crystal	method	remark	log10 of the desorption rate constant in s⁻¹ (200 °C)	log10 of the desorption rate constant in s⁻¹ (300 °C)	log10 of the desorption rate constant in s⁻¹ (400 °C)
CHCCCH adsorbed on Mo(321)	detailed balance with unit sticking on r²SCAN+rVV10//rev-vdW-DF2	the same calculation in rev-vdW-DF2 missed its lab check on binding energies	-47.6	-36.1	-28.1